{"compound": "L21 Rh2CuSn", "method": "r²SCAN+rVV10", "plasma frequency along the a axis [eV]": 5.18, "Drude plasma frequency for E ∥ b [eV]": 5.18, "ħω_p,c [eV]": 5.18, "maximum plasma frequency over all directions [eV]": 5.18}